DFT results

Calculations on MnNi5Al4 (P4/mmm) with PET-OMat-S (machine-learned potential) yield a heat of formation of -0.5 eV/atom.
Calculations on CaRhCl6 (#148) with DFT (LDA) (remark: doubtful: it includes the strain energy of another functional's geometry) yield a heat of formation of -1.5 eV/atom.
Calculations on Sr3PbCu2O6 (P-1) (P-1 order with 44% unlike pairs) with optB88-vdW (remark: doubtful: it includes the strain energy of another functional's geometry) yield a heat of formation of -2.1 eV/atom.
Calculations on ordered Sn2SiTe0.5Se0.5 (#187) with PET-MAD-S 1.6 (machine-learned potential) yield a heat of formation of 0.1 eV/atom.
With revTPSS, we obtain for AgCu5P (#123) a heat of formation of 0.1 eV/atom.
With N12, we obtain for ZnInPSe (#160) a heat of formation of -0.4 eV/atom.
With hybrid DFT (HSE06), we obtain for MoAg (#51) (remark: doubtful: it includes the strain energy of another functional's geometry) a heat of formation of 0.6 eV/atom.
With SevenNet-l3i5 (machine-learned potential), we obtain for CuTiF6 (I4/m) a heat of formation of -2.7 eV/atom.
Calculations on Cu3ZnTe4 (P-43m) with DFT (PBEsol) yield a heat of formation of -0.1 eV/atom.
With PET-OMat-S (machine-learned potential), we obtain for VPt (#129) a heat of formation of -0.4 eV/atom.
Calculations on ordered GaSb0.5P0.5As (#44) with DFT (r2SCAN) yield a heat of formation of -0.1 eV/atom.
With r²SCAN+rVV10, we obtain for TlTaF6 (R-3m) (remark: doubtful: it includes the strain energy of another functional's geometry) a heat of formation of -3.1 eV/atom.
Calculations on Pt2PdNi4 (#160) (FM spin arrangement) with DFT (PBEsol) yield a heat of formation of 0.1 eV/atom.
Calculations on C14H12N2O4 (#2) with N12 (remark: doubtful: it includes the strain energy of another functional's geometry) yield a heat of formation of -0.3 eV/atom.
With vdW-DF-C09, we obtain for Au2MnF6 (#12) (remark: doubtful: it includes the strain energy of another functional's geometry) a heat of formation of -1.5 eV/atom.
With DFT (PBEsol), we obtain for Ba2InO4 (#139) a heat of formation of -2.1 eV/atom.